| Crystal | Symmetry | Case | Method | Remark | Electron effective mass [m_e] |
|---|---|---|---|---|---|
| ULiO3 | R-3c, No. 167 | - | PBEsol+U | - | 2.01 |
| InCuMg2S4 | I-42m, No. 121 | - | PBEsol | - | 0.18 |
| GeSi5 | C222, No. 21 | (001) biaxial strain, ε = +3% | r²SCAN | doubtful: the gap is so narrow that the bands may be inverted | 0.27 |
| AsSeCl | P2_1/m, No. 11 | - | vdW-DF2 | - | 0.32 |
| MgCa2Si2S7 | P-42_1m, No. 113 | - | r²SCAN | - | 0.61 |
| C3H3IO2 | Cmce | at 1 GPa | r²SCAN+rVV10 | - | 1.80 |
| SnZnK2Se4 | I-42m, No. 121 | - | HSE06 | - | 0.27 |
| Sc2AgCuS3Te | Cm, No. 8 | in the CuAgAl2S3Te lattice | HSE06 | - | 0.63 |